Computed values

Calculations on a lone Bi adatom at a square-microfaceted A step on Ir(111) with transition-state theory on r²SCAN+rVV10 (remark: this method missed its lab check on barriers) yield a rate per path of hopping on the terrace (25 °C) of 1.9e+07 s⁻¹, a rate per path of hopping on the terrace (100 °C) of 1.9e+08 s⁻¹, a rate per path of hopping on the terrace (250 °C) of 2.5e+09 s⁻¹ and a rate per path of hopping on the terrace (400 °C) of 1e+10 s⁻¹.

With transition-state theory on PBEsol, we obtain for a single Ni adatom at a B step (with a triangular microfacet) of Zr(0001) (remark: the same calculation in r2SCAN+rVV10 missed its lab check on barriers; the adatom is metastable, as it's lower once it enters or rearranges the surface) a rate per path of hopping on the terrace (25 °C) of 2.1e+09 s⁻¹, a rate per path of hopping on the terrace (100 °C) of 9.4e+09 s⁻¹, a rate per path of hopping on the terrace (250 °C) of 5.1e+10 s⁻¹ and a rate per path of hopping on the terrace (400 °C) of 1.3e+11 s⁻¹.

With transition-state theory on r²SCAN+rVV10 with PBEsol's prefactor, we obtain for a lone Ni adatom at a square-microfaceted A step on Ti(0001) (remark: this method missed its lab check on barriers) a rate per path of hopping on the terrace (25 °C) of 4.2e+10 s⁻¹ and a rate per path of hopping on the terrace (100 °C) of 9.8e+10 s⁻¹.

Calculations on an isolated In atom adsorbed at the B-type ledge of Rh(111) (triangular microfacet geometry) with transition-state theory on PBEsol (remark: the same calculation in r2SCAN+rVV10 missed its lab check on barriers; only a scale, as the barrier is under 3 kT) yield a rate per path of hopping on the terrace (100 °C) of 1.1e+11 s⁻¹, a rate per path of hopping on the terrace (250 °C) of 2.2e+11 s⁻¹ and a rate per path of hopping on the terrace (400 °C) of 3.2e+11 s⁻¹.

With transition-state theory on r²SCAN+rVV10 with PBEsol's prefactor, we obtain for a lone Cr adatom at a square-microfaceted A step on Pd(111) (remark: this method missed its lab check on barriers; the slab's magnetism may be an artefact) a rate per path of hopping on the terrace (25 °C) of 8.8e+10 s⁻¹.

Calculations on a lone Rh adatom at a square-microfaceted A step on Re(0001) with transition-state theory on PBEsol with r²SCAN+rVV10's prefactor (remark: the same calculation in r2SCAN+rVV10 missed its lab check on barriers) yield a rate per path of hopping on the terrace (25 °C) of 680 s⁻¹, a rate per path of hopping on the terrace (100 °C) of 60000 s⁻¹, a rate per path of hopping on the terrace (250 °C) of 9.9e+06 s⁻¹ and a rate per path of hopping on the terrace (400 °C) of 1.7e+08 s⁻¹.